[r2SCAN+rVV10] lanthanum monosulfide (100) (Fm-3m)/indium(001) (I4/mmm) junction: ideal work of separation = 1.15 J/m^2, d_min (film–substrate) = 3.39 Å, ΔΦ (LaS relative to In) = -2.11 eV
[r2SCAN+rVV10] dihafnium silicide (101) (I4/mcm)/SrMg2As2(10-11) (P-3m1) junction (remark: this method failed a lab check: work of separation): ideal work of separation = 1.59 J/m^2
[r2SCAN+rVV10] chrome carbide (001) (Pnma)/germanium dioxide (100) (P42/mnm) junction, lattice match 3 (remark: this method failed a lab check: work of separation): ideal work of separation = 2.91 J/m^2
[r²SCAN] Re3WZr2 in P63/mmc: formation enthalpy = -0.34 eV per atom
[r2SCAN+rVV10 with HSE06 band edges] Fd-3m MgSc2S4(100) on R-3m RbLaO2(10-14): valence band offset (MgSc2S4 relative to RbLaO2) = -1.16 eV, conduction band offset (MgSc2S4 relative to RbLaO2) = -3.30 eV
[HSE06 + spin-orbit coupling] interface of InxGa1−xAs (x = 0.5) with In0.8125Ga0.1875As0.375P0.625, strained to InP (001): conduction band offset (In0.8125Ga0.1875As0.375P0.625 relative to In0.5Ga0.5As) = 0.165 eV, valence band offset (In0.5Ga0.5As relative to In0.8125Ga0.1875As0.375P0.625) = 0.238 eV, theoretical E_g(In0.5Ga0.5As) = 0.652 eV, theoretical E_g(In0.8125Ga0.1875As0.375P0.625) = 1.05 eV
[r2SCAN+rVV10] F-43m ZnSe(110) on Fm-3m Li2S(110): ideal work of separation = 1.10 J/m^2, d_min (film–substrate) = 2.39 Å, interfacial dipole = 1.27 eV
[r2SCAN+rVV10] molybdenum phosphide (0001) (P-6m2)/germanium telluride (11-20) (R3m) junction (remark: this method failed a lab check: work of separation): ideal work of separation = 3.20 J/m^2
[r2SCAN+rVV10] gallium phosphide (110) (F-43m)/copper gallium sulfide (110) (I-42d) junction: ideal work of separation = 1.69 J/m^2, d_min (film–substrate) = 2.22 Å, interfacial dipole = -0.108 eV
[r2SCAN+rVV10 with HSE06 band edges] strontium tungstate (001) (I41/a) on copper vanadium selenide (100) (P-43m): valence band offset (SrWO4 relative to Cu3VSe4) = -2.46 eV, conduction band offset (SrWO4 relative to Cu3VSe4) = 1.79 eV
[r2SCAN+rVV10 with HSE06 band edges] yttrium dititanate (110) (Fd-3m) on germanium(110) (Fd-3m): valence band offset (Y2Ti2O7 relative to Ge) = -3.68 eV, conduction band offset (Y2Ti2O7 relative to Ge) = 0.151 eV
[r²SCAN] Al2Sc6N in Fm-3m, partner: GaN(10-10): W_ad on GaN(10−10) (r2SCAN) = 2.68 J/m^2, r2SCAN ratio of work of adhesion on GaN(10−10) to work of cohesion = 1.04, interface energy with GaN(10−10) (r2SCAN) = 0.48 J/m^2